Calculated properties

amorphous In-Zn-O with In:Zn = 1:2, O atom (bonded to 2 In and 2 Zn at 1.98 to 2.21 Å), non-defective cell, melt-quench realization 6 by r2SCAN with semicore states (remark: such values missed their lab check; a learned potential made the glass; the sign means little, as η is near 1) → nuclear quadrupole coupling constant C_Q of ¹⁷O 2.74 MHz
Pca2₁ Hf0.5Zr0.5O2 with Al on 9.38% and V on 9.38% of the cation sites, σ = 0, single SQS configuration, Hf13Zr13Al3V3O64 by r2SCAN+rVV10 (remark: not checked against measurements) → Hill-averaged bulk modulus 150 GPa, shear modulus (Voigt–Reuss–Hill average) 72 GPa
bare monoclinic-phase HfO2 (001) substrate, surface O atom (bonded to 2 Hf, and to B of the adsorbate; 0.1 Å above the adsorbate-free surface's top heavy atom; one of 2 alike) beside reacted BF3 (split into BF2 (on Hf and O) and F (on Hf)), at a coverage of 0.95/nm² by r2SCAN+rVV10 (remark: the surface is metastable, as it has a lower form; other products may be lower) → shortest O–Hf bond 2.12 Å, distance from O to its farthest bonded Hf neighbor 2.26 Å, O–B bond length to the adsorbate 1.46 Å
monoclinic ZrO2 in P21/c, Nb on Zr's site next to a vacancy of O, charge +2, spin 1/2, on the O site with 3 Zr at a mean 2.09 Å, about C1 symmetry, nucleus: O with 1 Nb at 2.00 Å and 3 Zr at 2.19 to 2.32 Å, 2.0 Å from the atom with the most spin by HSE06 → ¹⁷O A-tensor eigenvalue of smallest magnitude -0.20 MHz, ¹⁷O HFC principal value Aii (second largest in magnitude) -0.41 MHz, largest-magnitude principal value of the ¹⁷O hyperfine tensor -14.6 MHz, core contribution to the ¹⁷O Fermi contact term 1.91 MHz
decomposition of TiCl4* to TiCl3* + Cl* over aluminum-terminated Al3Ti(110) with preadsorbed hydrogen (17.1 atoms/nm²), slab cell with a surface area of 1.4 nm² by harmonic transition-state theory on RPBE//rev-vdW-DF2 (remark: an adsorbed state may be short-lived; the search may have missed a lower arrangement of the layer; may be too fast, as any rise to the separated fragments isn't counted) → lg(k_fwd/s⁻¹) at 200 °C 9.4, lg(k_fwd/s⁻¹) at 300 °C 9.9, lg(k_fwd/s⁻¹) at 400 °C 10.2
reaction Ru(PhEt)(chd)* → Ru(PhEt)* + chd* on Ru(10-15) precovered with 5.9 O per nm², 1.69 nm² cell, PhEt: ethylbenzene, chd: 1,3-cyclohexadiene by optB88-vdW//rev-vdW-DF2 (remark: the same calculation in rev-vdW-DF2 missed its lab check on clean surfaces' barriers; the barrier may be far too high, as the path may not begin at the reactant's lowest pose; the layer rearranges into a higher form than its reference, and a lower one may exist; the search may have missed a lower arrangement of the layer; only an estimate, as no saddle converged) → transition-state energy referenced to the vapor-phase reactant -2.77 eV, coverage-induced shift of the transition-state energy from its clean-surface value, both relative to the gas phase 2.06 eV
cubic yttrium sesquioxide in Ia-3, V_O-Hf_Y pair, charge 0, spin 1/2, on the Y site with 6 O at a mean 2.28 Å, about C1 symmetry, nucleus: O with 4 Y at 2.23 to 2.31 Å, 2.31 Å from the atom with the most spin by r2SCAN on HSE06 geometries → eQV_zz/h at the ¹⁷O nucleus -1.16 MHz, spin density integrated over the atom's Voronoi cell 0.060 electrons
amorphous In-Ga-O with In:Ga = 3:1, In atom (bonded to 6 O at 2.15 to 2.21 Å), non-defective cell, melt-quench realization 8 by LAK on r2SCAN geometries (remark: such values missed their lab check, which had only other elements; a learned potential made the glass; the sign means little, as η is near 1) → ¹¹⁵In C_Q -103 MHz
the reaction Co(Me-amd)2* → Co(CH3NC(CH2)NCH3)(Me-amd)* + H* on Si-terminated CoSi2(111) precovered with 6.1 I per nm², 1.49 nm² cell, Me-amd: N,N'-dimethylacetamidinate by harmonic transition-state theory on optB88-vdW//rev-vdW-DF2 (remark: the same calculation in rev-vdW-DF2 missed its lab check on clean surfaces' barriers; the surface itself rearranges; the search may have missed a lower arrangement of the layer; may be too fast, as any rise to the separated fragments isn't counted) → log10 of the reactive sticking coefficient at 300 °C, neglecting site blocking by the layer -13.4
InSb (F-43m) with Cd on 1.56% of the In sites (2.3×10²⁰ cm⁻³), periodic array of neutral dopants, at the undoped r2SCAN+rVV10 lattice, no spin-orbit coupling by LAK on r2SCAN geometries (remark: not checked against measurements) → hole Fermi energy Ev − EF of the undoped host at equal hole density in the rigid-band approximation 0.126 eV, rigid-band density of states at the Fermi level of the undoped host at the same hole concentration 2.8e+21 per eV per cm³
Ta4N3 in I4/mmm, point defect Ti_i, vacancy-ordered rock-salt structure by PBEsol on r2SCAN geometries (remark: not checked against measurements) → Ti defect formation energy (reference: elemental bulk Ti) 6.62 eV
bixbyite In2O3 in Ia-3, Rh on In's site, on the In site with 6 O neighbours at a mean 2.18 Å, net spin 1 μB at charge +1 and 0 μB at charge 0 by HISS (remark: such values missed their lab check) → Franck–Condon shift dFC in charge state +1, from the geometry of charge state 0 0.75 eV, SHR in charge state +1, from the geometry of charge state 0 13, 1D effective phonon energy ħΩ, charge +1, +1/0 CCD 51 meV, Franck–Condon shift dFC in charge state 0, from the geometry of charge state +1 0.79 eV, SHR in charge state 0, from the geometry of charge state +1 15, 1D effective phonon energy ħΩ, charge 0, +1/0 CCD 50 meV
Zn-doped GaAlAs2 (P-4m2, 1.4×10²¹ cm⁻³, 12.5% of Al sites substituted), ordered alloy phase, periodic dopants in the neutral charge state, undoped r2SCAN lattice vectors, spin-orbit effects omitted by TASK on r2SCAN geometries (remark: not checked against measurements) → height of the zone-center valley above the bottom of the conduction band in the pure host 0.159 eV, Gamma-valley energy shift with respect to the CB edge due to doping -0.015 eV, EC at 0.94 of ΓM minus E_CBM (undoped host) 0.352 eV, change upon doping in the energy offset from the CBM of the conduction valley at fractional position 0.94 on the path from Γ to M 0.040 eV
GeTe (germanium(II) telluride) in R3m, polar rhombohedral structure, [10-11] uniaxial tension, remaining stresses fully relaxed by r²SCAN → min. Ge-Te distance at max. stress (neighbors defined at zero strain) 2.77 Å, largest separation of initially neighbouring germanium and tellurium atoms at the highest stress reached 3.71 Å
HfZrO4 (hafnium zirconate) in Pc, Y_Zr-W_Hf pair, polar orthorhombic phase, Hf and Zr in alternate (001) planes, charge -1, spin 1, about C1 symmetry, nucleus: O with 1 W at 2.08 Å, 2 Zr at 2.14 to 2.25 Å and 1 Hf at 2.26 Å, 2.08 Å from the atom with the most spin by r2SCAN on HSE06 geometries → eQV_zz/h at the ¹⁷O nucleus -2.63 MHz, spin density integrated over the atom's Voronoi cell 0.064 electrons
β-ZrF4(100) slab with one ZrF4 unit added, reaction ZrI2* + F* + HI(g) → ZrI3* + HF(g) at the added Zr atom (originally bonded to 6 F), 1.54 nm² slab cell by ωB97M-V//r2SCAN+rVV10 (remark: not checked against measurements) → reaction energy of ligand uptake 0.45 eV
MoP (molybdenum monophosphide) in P-6m2, brittle cleavage parallel to the (11-20) crystallographic plane, WC-type structure, cut between atomic planes 1.62 Å apart, with Mo and P outermost on both sides, reconstructed in a cell of 3.18 × 11.21 Å by r²SCAN (remark: not checked against measurements; r2SCAN probably overstates the clean faces' magnetism; may depend on the slab's thickness) → work of cleavage into two relaxed surfaces with the energetically most favourable structure found at the r2SCAN level 4.82 J m⁻²
polar Pca2₁ Hf0.5Zr0.5O2 containing Tm on 12.5% of cation sites together with compensating O-site vacancies on 3.12% of O sites, mechanically free, single SQS configuration Hf14Zr14Tm4O62, uniform polarization flip, spacer layers turn polar and polar layers turn into spacers by r2SCAN+rVV10 (remark: not checked against measurements) → ferroelectric switching barrier 39.9 meV per formula unit, energy of the polarization-reversed state with respect to the starting state, for a fixed dopant arrangement 38.3 meV per formula unit, half the switched polarization along c 40.9 μC/cm2
amorphous SiO2 surface with OSiMe3 and OH coverages of 2.1 and 2.1 nm⁻², respectively, etch step (*O)3Si(OSi(CH3)3) + HCl(g) → (*O)3SiCl + Si(CH3)3(OH)(g) (HCl replacing OSi(CH3)3), reacting Si initially has O nearest neighbors at 1.59, 1.61, 1.65 and 1.65 Å and loses its bond to the one at 1.59 Å, 1.45 nm² cell by HSE06-D3(BJ)//r2SCAN+rVV10 with a ωB97M-V cluster correction (remark: r2SCAN+rVV10 missed its lab check on barriers; a higher saddle may lie on the way; one patch of a glass that a learned potential made; one site of one small amorphous model; the saddle covers only a later part of the step; the saddle covers only part of the step) → Ea,rev (from adsorbed products) 0.84 eV
MeOH adsorbed on bare Re(0001), coverage 0.95 per nm², intact by r2SCAN+rVV10 (remark: this method missed its lab check) → E_slab+ads − E_slab − E_ads,free -0.89 eV
Si(001)-(2×1) surface terminated with hydrogen except at the reaction site, band of the Si-Cl stretch of Cl bonded to Si (one mode per cell) at the reacting site before the step Cl* + H* → HCl(g) (with one atom from each of two neighbouring top atoms that aren't dimerised (SiH-Cl and SiH-H); each site atom also has an outer H), 2.4 nm² per periodic cell by PBEsol → d_avg of the bonds involved in the stretching mode 2.078 Å
reaction Ir(hfac)(CO)2(g) + 4 H2O(g) → Ir(s) + CF3CHO(g) + 2 CO2(g) + 3 CO(g) + 5/2 H2(g) + 3 HF(g), hfac: hexafluoroacetylacetonate by CCSD(T) with measured sublimation enthalpies → heat of reaction at 298 K (ΔH) 1.61 eV
zinc-blende GaP in F-43m, interstitial H next to interstitial H, charge 0, D2d symmetry, local vibrational mode: the highest of 3, mainly a stretch of H-H by r²SCAN → anharmonic fundamental wavenumber without mode coupling 3806 cm^-1, anharmonic first-overtone frequency 7297 cm^-1, ν_anh(0→1) with D replacing both H 2757 cm^-1, anharmonic isotopic frequency ratio ν_H/νD 1.381, relative frequency shift due to anharmonicity Δν_anh/ν_harm -7.4 %
gaseous Mn(CF3)(CO)4⁺, doublet, cation of: tetracarbonyl(trifluoromethyl)manganese by PBE0-D3(BJ)//ωB97X-D3(BJ) (remark: a ground state's spin is unsure) → quartet–doublet electronic energy gap (EQ − ED) 0.05 eV, sextet–doublet electronic energy difference, E(sextet) − E(doublet) 0.23 eV